DFT results

When a free-standing 2D crystal of manganese(II) fluorosulfate [P-3] (2 ML) is calculated with rVV10, the theoretical band gap is 2.63 eV.
We ran PET-OMat-S (machine-learned potential) on Ti2WMoC4 [R3m] and found that its lowest zone-center optical phonon frequency (negative if imaginary) is 49.43 cm-1.
We ran r2SCAN on Al substituting for Sn (site 1 of 3) in LaPtSn2 [P21/m] (1 in 16) and found that its a is 4.705 Å, its length of lattice vector b is 9.525 Å, its cell length c is 9.094 Å, its average distance from the impurity site to the 3 nearest atoms is 2.580 Å and its volume change per atom is -1.010 %.
We ran HISS+SOC on the (010) surface of Rb4Au2O [C2/m] (8.7 Å film) and found that its theoretical band gap is 1.90 eV.
We ran r2SCAN on a (100)-oriented surface of TiMoSi4 [C2/m] (film thickness 13.5 Å) and found that its average DOS within approximately ±0.2 eV of the Fermi level is 0.493 states/eV per atom.
When a (100)-oriented surface of AlB5N6 [C2] (film thickness 4.0 Å) is calculated with HISS (remark: doubtful: it includes the strain energy of another functional's geometry), the surface energy per unit area is 2.75 J/m².
We ran r2SCAN on a (100)-oriented surface of LaRu2GeP [I4mm] (film thickness 4.1 Å) and found that its work function is 4.11 eV.
We ran r2SCAN0 on Pb replacing Rh in YRhF6 [R-3] (1 of 4 replaced) (remark: doubtful) and found that its theoretical largest gap near EF is 2.247 eV.
When the (100) surface of HfCuSi2 [P4/nmm] (3.7 Å film) is calculated with HSE06, the theoretical band gap is 0.00 eV.
When Te replacing S (site 2 of 2) in tantalum(IV) sulfide [R-3m] (1 of 16 replaced) is calculated with HISS, the average DOS within approximately ±0.4 eV of the Fermi level is 0.356 states/eV per atom.
When a slab cut parallel to the (110) plane of CrRh4 (roughly 13 Å in thickness, corresponding to a {210} face of the cubic parent) is calculated with LDA (remark: doubtful), the work function is 4.93 eV.
When MgCd3Zn2S6 [Cm] is calculated with r2SCAN, the electron effective mass is 0.19 m_0.
When the neutral O self-interstitial in Ba3LaRu2O9 [P63/mmc] (simulation box of 30 atoms) is calculated with HLE17, the net spin magnetisation per cell is 7.995 μ_B and the maximum spin magnetic moment on a single atom is 1.845 μ_B.
When Cd replacing In in HgInCl [I4/mmm] (1 of 10 replaced) is calculated with r2SCAN+rVV10, the a is 4.292 Å, the cell length c is 17.60 Å, the average distance from the impurity site to the 9 nearest atoms is 3.108 Å and the volume change per atom is -1.780 %.
We ran r2SCAN+rVV10 on a neutral Te-on-Se antisite (site 4 of 8) in a sheet of Mo5Se8Te2 (30-atom cell, from the pure elements) (remark: doubtful: it includes the strain energy of another functional's geometry) and found that its formation energy is 0.70 eV.
When a neutral H interstitial in Sr2Pd6BSi [C2/m] (30-atom cell) is calculated with BEEF-vdW, the average DOS within approximately ±0.4 eV of the Fermi level is 0.406 states/eV per atom.
When Se substituting for Br (next to 6 K) in CsK2Br3 [P-3m1] (1 in 12) is calculated with HSE06, the substitution energy E_sub is 2.81 eV.
When D019 Ti3Sn is calculated with BLYP, the average DOS within approximately ±0.4 eV of the Fermi level is 1.268 states/eV per atom.
When Bi substituting for Se (site 1 of 4) in W2CrSe4Te2 [P3m1] (1 in 16) is calculated with rVV10 (remark: doubtful: the moment doesn't fit the electron count, so bands are partly filled on this k-mesh), the theoretical largest gap near EF is 0.278 eV and the theoretical gap between the highest occupied and lowest unoccupied levels is 0.000 eV.
We ran r2SCAN on Ge replacing Ga (site 4 of 4) in ordered Ga0.5Al0.5As0.25Sb0.75 [Pm] (1 of 8 replaced) (remark: doubtful) and found that its substitution energy E_sub is 1.21 eV.
When a (100)-oriented surface of Ba2NiB2O6 [C2/m] (film thickness 12.3 Å) is calculated with SevenNet-l3i5 (machine-learned potential), the surface energy per unit area is 0.59 J/m².
When a (10-10)-oriented surface of SrAu2AgZn2 [P-3m1] (film thickness 7.7 Å) is calculated with MS-B86bl, the work function is 4.17 eV.
When a (110)-oriented surface of Co3GaAl2 [P4/mmm] (film thickness 4.0 Å) is calculated with MACE-MPA-0 (machine-learned potential), the surface energy per unit area is 1.96 J/m².
When RbAgHgSe2 [C2/m] is calculated with HSE06, the theoretical largest gap near EF is 0.828 eV and the theoretical gap between the highest occupied and lowest unoccupied levels is 0.828 eV.
We ran r2SCAN+D3(BJ) on SrRuAlO6 [P312] and found that its maximum spin magnetic moment on a single atom is 0.614 μ_B.
We ran PBEsol on Ba replacing La (site 4 of 4) in La4Au3Ag [Pm] (1 of 16 replaced) and found that its average DOS within approximately ±0.4 eV of the Fermi level is 0.872 states/eV per atom.
When Si substituting for Al (site 2 of 2) in In4Al2NP5 [Pm] (1 in 4) is calculated with OFR2, the theoretical gap between the highest occupied and lowest unoccupied levels is 0.000 eV.
When Cl substituting for S (site 3 of 3) in TiSn3S7Se [R3m] (1 in 14) is calculated with HSE06 (remark: doubtful: it includes the strain energy of another functional's geometry), the substitution energy E_sub is -0.46 eV.
We ran HSE06 on Cs2TeCl4Br2 [I4/mmm] and found that its average volume per atom is 36.2 Å³/atom.
We ran HSE06 on a (10-10)-oriented surface of La3CoAl3Si2 [P-62m] (film thickness 12.2 Å) and found that its work function is 2.67 eV.
When a (100)-oriented surface of Ni4ZnAl [C2/m] (film thickness 11.5 Å) is calculated with LDA (remark: doubtful: it includes the strain energy of another functional's geometry), the surface energy per unit area is 2.74 J/m².
We ran r2SCAN on a (100)-oriented surface of ThPt2B2C [I4/mmm] (film thickness 5.7 Å) and found that its work function is 4.28 eV.